RbFeSiO4 in P6_3; r²SCAN+U; volume: 16.1 Å³/atom
Cs3RbO2 in Pm; r²SCAN; net magnetic moment: 0.00 μB/atom
Rb3SrLa3Se7 in R3m; HSE; calculated band gap: 2.05 eV
Mn2TaSi in Fm-3m; GGA-PBE; formation energy: -0.38 eV/atom
full-Heusler Pd2MnSn; r²SCAN+rVV10; formation energy: -0.55 eV/atom
LiNiPtGa4 in P4/mmm; GGA-PBE; volume: 14.9 Å³/atom
KNi4O8 in P2/m; r²SCAN+U; density: 3.78 g/cm³; energy above competing phases: 28 meV/atom; states at Fermi level: 0.06 per eV per atom
Y3ScIn4 in Im-3m; GGA-PBE; density: 6.21 g/cm³; energy above competing phases: 23 meV/atom; cohesive energy: 3.71 eV/atom; states at Fermi level: 0.54 per eV per atom
Li5PO in Cmc21; the RPA on the volume (on PBEsol's orbitals); volume by the RPA: 11.58 Å³ per atom
Na2LaBiTe4 in C2/m; r²SCAN+rVV10; formation energy: -1.14 eV/atom
BeCN2 in P4_2/mmc; HSE; net magnetic moment: 0.00 μB/atom
NaAg3S2 in Fd-3m; r²SCAN+rVV10; density: 5.89 g/cm³; energy above competing phases: -14 meV/atom; cohesive energy: 3.24 eV/atom